DFT results

- orthorhombic Be5Ni3Co in Cmmm: r²SCAN max. atomic moment 0.06 Bohr magnetons, μ_0M_s 0.01 T, abs((N_↑ − N_↓)/(N_↑ + N_↓)) at EF 7 %
- monoclinic Pd4Ni3 in C2/m: r²SCAN max. atomic moment 1.06 Bohr magnetons, μ_0M_s 0.49 T, abs((N_↑ − N_↓)/(N_↑ + N_↓)) at EF 73 %, energy change from FM to the most stable non-FM ordering 41 meV per magnetic atom
- rhombohedral BiSr2Cs in R-3m: r2SCAN+rVV10 max. atomic moment 0.15 Bohr magnetons, μ_0M_s 0.05 T, abs((N_↑ − N_↓)/(N_↑ + N_↓)) at EF 41 %
- hexagonal Mn3Co3Ge2Te4 in P-6m2: GGA-PBEsol (remark: the magnetic order is undecided) max. atomic moment 2.38 Bohr magnetons, μ_0M_s 0.10 T, abs((N_↑ − N_↓)/(N_↑ + N_↓)) at EF 47 %, energy change from FM to the most stable non-FM ordering -1 meV per magnetic atom